Simulation summary

r²SCAN+rVV10 run on SnC2O4 [C2/c] finished: heat of formation = -1.26 eV per atom
r²SCAN+rVV10 run on Sc2SnTe4 [C2/m] finished: phonon free energy F_ph(50 K) = 20 meV atom⁻¹, phonon free energy F_ph(100 K) = 13 meV atom⁻¹, phonon free energy F_ph(200 K) = -15 meV atom⁻¹, phonon free energy F_ph(298 K) = -54 meV atom⁻¹, phonon free energy F_ph(600 K) = -219 meV atom⁻¹, phonon free energy F_ph(1000 K) = -498 meV atom⁻¹
r²SCAN run on SrSi6 [Cmcm] finished: plasma energy ħω_p along a = 7.4 eV, plasma frequency along the b axis = 2.2 eV, plasma frequency ω_p along c = 2.4 eV
r²SCAN run on Nb3Sb3O13 [Cm] finished: refractive index for light polarized at θ = 60° from z and φ = 180° from x = 2.047, refractive index for light polarized at θ = 30° from z and φ = 0° from x = 2.094, n_b = 2.257